We ran PBEsol on HSE06 geometries on C on N's site next to O on N's site in wurtzite AlN in P63mc (charge +1, spin 1/2, about C1 symmetry, nucleus: N with 4 Al at 1.89 to 1.91 Å, 3.0 Å from the atom with the most spin) and found that its isotropic ¹⁴N hfcc is 5.36 MHz, its nitrogen-14 anisotropic hyperfine parameter (A∥ − a)/2 is 3.96 MHz, its quadrupolar coupling constant C_Q for nitrogen-14 is 0.48 MHz and its site spin magnetisation (Voronoi-cell integration) is 0.077 electrons.